YbNiGa (001) (Pnma, orthorhombic), 3.7 Å thick layer by PET-OMat-S (machine-learned potential) → surface energy 1.22 J/m^2
Fe₈Sn (100) (I4/mmm, tetragonal), 11.3 Å thick layer by PET-OMat-S (machine-learned potential) → surface energy 2.23 J/m^2
LaCoNiAs₂ (100) (I4̄m2, tetragonal), 4.1 Å thick layer by r2SCAN (remark: doubtful: it includes the strain energy of another functional's geometry) → surface energy 1.01 J/m^2
TiTa₈ (110) (I4/mmm, tetragonal), 13.9 Å thick layer by vdW-DF (remark: doubtful: it includes the strain energy of another functional's geometry) → surface energy 2.36 J/m^2
FeCo₃Ga₂ (101) (P4/mmm, tetragonal), 8.1 Å thick layer by PET-OMat-S (machine-learned potential) → surface energy 2.24 J/m^2
BaAu₂GaGe (100) (P4/nmm, tetragonal), 6.9 Å thick layer by PET-OMat-S (machine-learned potential) → surface energy 0.59 J/m^2
hcp Au (112̄0) (P6₃/mmc, hexagonal), 5.7 Å thick layer by HSE03 (remark: doubtful: it includes the strain energy of another functional's geometry) → surface energy 0.96 J/m^2; vs measured: Au (Fm-3m): mean surface energy = 1.35 J/m² (solid-vapor interface)
SrScHfPt₂ (100) (I4̄m2, tetragonal), 9.1 Å thick layer by r2SCAN+SOC → surface energy 1.39 J/m^2
Cu₇GaSi₂ (100) (I4/mmm, tetragonal), 7.9 Å thick layer by HSE06 (remark: doubtful: it includes the strain energy of another functional's geometry) → surface energy 1.06 J/m^2
Cs₂Ga₃ (101) (I4/mmm, tetragonal), 17.3 Å thick layer by r2SCAN+SOC (remark: doubtful: it includes the strain energy of another functional's geometry) → surface energy 0.14 J/m^2
Ti₄AuInC₂ (112̄0) (P6̄m2, hexagonal), 6.1 Å thick layer by HSE06 (remark: doubtful: it includes the strain energy of another functional's geometry) → surface energy 2.23 J/m^2
Ti₂CoPd (110) (P4/mmm, tetragonal), 4.0 Å thick layer by EAM (force field) → surface energy 1.63 J/m^2
TiGeN₂O (010) (Cc, monoclinic), 6.0 Å thick layer by PBEsol → surface energy 1.40 J/m^2
PtPdSi4 (R-3m), (11-20) surface, 6.1 Å film by PBEsol → surface energy 1.19 J/m^2
Ag5Cu (Amm2), (010) surface, 7.0 Å film by MEAM (force field) → surface energy 0.93 J/m^2
PtCu (110) (Pmc2₁, orthorhombic), 11.4 Å thick layer by PBEsol → surface energy 2.14 J/m^2
Fe₂Pd₈Au (110) (C2/m, monoclinic), 11.2 Å thick layer by EAM (force field) → surface energy 1.78 J/m^2
RbMgRhCl₆ (112̄0) (P312, trigonal), 9.4 Å thick layer by r2SCAN → surface energy 0.38 J/m^2
WRuB4 (P-6m2), (11-20) surface, 8.7 Å film by HSE06 (remark: doubtful: it includes the strain energy of another functional's geometry) → surface energy 3.22 J/m^2
MgBe₂P₂ (101̄1) (P3̄m1, trigonal), 14.0 Å thick layer by r2SCAN → surface energy 0.60 J/m^2
K2Pb2AsSb (P3m1), (11-20) surface, 8.8 Å film by LDA (remark: doubtful: it includes the strain energy of another functional's geometry) → surface energy 0.43 J/m^2
D019 Ti₃Sn (101̄0), 10.1 Å thick layer by PET-OMat-S (machine-learned potential) → surface energy 1.36 J/m^2
ScPtSn (F-43m), (110) surface, 11.2 Å film by WC (remark: doubtful: it includes the strain energy of another functional's geometry) → surface energy 1.35 J/m^2
Y₆GaAs₂ (101̄0) (P6̄2m, hexagonal), 20.3 Å thick layer by r2SCAN+SOC (remark: doubtful: it includes the strain energy of another functional's geometry) → surface energy 0.69 J/m^2
Mn₂ZrGe₂ (100) (I4/mmm, tetragonal), 3.8 Å thick layer by PBEsol (remark: doubtful: this method may have relaxed the cell to another structure than the given one) → surface energy 2.05 J/m^2
BeZn₂Te₃ (100) (Imm2, orthorhombic), 10.4 Å thick layer by PBEsol → surface energy 0.37 J/m^2
FeCo₂Se₄ (001) (C2/m, monoclinic), 5.3 Å thick layer by PBEsol → surface energy 1.00 J/m^2
Ba2CdZnO2S2 (P3m1), (11-20) surface, 4.1 Å film by r2SCAN → surface energy 0.49 J/m^2
Cd₃S₂Te (101̄0) (P6₃mc, hexagonal), 7.4 Å thick layer by PBEsol → surface energy 0.26 J/m^2
Fe₃Co₂Ni (112̄0) (P3m1, trigonal), 6.1 Å thick layer by PBEsol (remark: not the ground state) → surface energy 2.77 J/m^2
MgAg₈In₂ (100) (C2/m, monoclinic), 13.9 Å thick layer by MS-PBEl (remark: doubtful: it includes the strain energy of another functional's geometry) → surface energy 0.81 J/m^2
wurtzite-derived ZnTiN₂ (010), 9.7 Å thick layer by PET-OMAD-S (machine-learned potential) → surface energy 1.74 J/m^2